Sr5Si2N6 (P212121, No. 19), Na_Sr | the study of a defect (r²SCAN, against HSE06's band edges, with one trapped carrier's self-interaction removed) | ΔHf of the defect at EF = E_VBM + Eg/2 in its most favorable growth limit: 0.84 eV
Cu2HgSiTe2S2 (C2), interstitial F | the study of a defect (r²SCAN, against HSE06's band edges) | ΔHf of the defect at EF = E_VBM + Eg/2 in its most favorable growth limit: 1.54 eV | interstitial formation energy at mid-gap (elemental reference): -2.62 eV
Al2Si2O7 (C2/c, No. 15), Cu_i | the study of a defect (r²SCAN, against HSE06's band edges) | ΔHf of the defect at EF = E_VBM + Eg/2 in its most favorable growth limit: 2.42 eV | interstitial formation energy at mid-gap (elemental reference): 2.42 eV
Sm2MgPdO6 (P21/c, No. 14), Lu_Pd | the study of a defect (r²SCAN, against HSE06's band edges, with one trapped carrier's self-interaction removed) | ΔHf of the defect at EF = E_VBM + Eg/2 in its most favorable growth limit: 1.43 eV
Ruddlesden-Popper Ba2ZrO4 (I4/mmm), La on Zr's site | the study of a defect (r²SCAN, against HSE06's band edges, with one trapped carrier's self-interaction removed) | ΔHf of the defect at EF = E_VBM + Eg/2 in its most favorable growth limit: 0.86 eV
Ga2Al4O9 (P-3c1), interstitial N | the study of a defect (r²SCAN, against HSE06's band edges) | ΔHf of the defect at EF = E_VBM + Eg/2 in its most favorable growth limit: 7.51 eV | interstitial formation energy at mid-gap (elemental reference): 6.48 eV
YTa3N6 (P21/m, No. 11), C_i | the study of a defect (r²SCAN, against HSE06's band edges) | ΔHf of the defect at EF = E_VBM + Eg/2 in its most favorable growth limit: 1.69 eV | interstitial formation energy at mid-gap (elemental reference): 1.05 eV
Ga3AlP4 (I-42m, No. 121), Zn_i | the study of a defect (r²SCAN, against HSE06's band edges) | ΔHf of the defect at EF = E_VBM + Eg/2 in its most favorable growth limit: 2.67 eV | interstitial formation energy at mid-gap (elemental reference): 2.67 eV
bismuth selenide (C2/m, No. 12), Cu_i | the study of a defect (r²SCAN+rVV10, against HSE06's band edges) | ΔHf of the defect at EF = E_VBM + Eg/2 in its most favorable growth limit: 0.11 eV | interstitial formation energy at mid-gap (elemental reference): -0.02 eV
InGa3O6 (P-1, No. 2), V_In | the study of a defect (r²SCAN, against HSE06's band edges, with one trapped carrier's self-interaction removed) | ΔHf of the defect at EF = E_VBM + Eg/2 in its most favorable growth limit: 5.98 eV
barium tetratitanate (Pmmn, No. 59), Al_i | the study of a defect (r²SCAN, against HSE06's band edges, with one trapped carrier's self-interaction removed) | ΔHf of the defect at EF = E_VBM + Eg/2 in its most favorable growth limit: -2.98 eV | interstitial formation energy at mid-gap (elemental reference): -5.56 eV
3R-MoSe2 (R3m), V on Mo's site | the study of a defect (r²SCAN+rVV10, against HSE06's band edges) | ΔHf of the defect at EF = E_VBM + Eg/2 in its most favorable growth limit: -0.12 eV | defect formation energy at mid-gap on the lowest-energy site under the most favorable growth conditions: -0.12 eV